Calculated properties

When the (Hf(Y)–O(i)) defect complex in C-type Y2O3 (charge 0, spin 1/2, on the Y site with 6 O at a mean 2.28 Å, about C1 symmetry, nucleus: Y with 7 O at 2.24 to 2.49 Å, 2.29 Å from the atom with the most spin) is calculated with DD-PBE0 on HSE06 geometries (remark: this charge is never the stable one; the isotropic part lacks core polarization), the ⁸⁹Y isotropic hyperfine coupling constant is 7.99 MHz and the axial component b of the ⁸⁹Y hyperfine tensor (where A∥ = a + 2b) is -0.67 MHz.